DFT results

wurtzite GaN (P63mc), Li on Ga's site next to a vacancy of N, charge 0, spin 1/2, about Cs symmetry, nucleus: Ga with 4 N at 1.94 to 1.97 Å, 3.08 Å from the atom with the most spin, mean of 2 alike by PBEsol on HSE06 geometries (remark: this charge is never the stable one) -> C_Q(⁶⁹Ga) 7.97 MHz, spin density integrated over the atom's Voronoi cell 0.005 electrons
monoclinic Ga2O3, Li replacing Ga, charge +1, spin 3/2, on the Ga site with 4 O at a mean 1.84 Å, about Cs symmetry, nucleus: Ga with 4 O at 1.83 to 1.86 Å, 5.33 Å from the atom with the most spin by PBEsol on HSE06 geometries (remark: the ground state is unsure) -> C_Q(⁶⁹Ga) -16.5 MHz, spin density integrated over the atom's Voronoi cell -0.002 electrons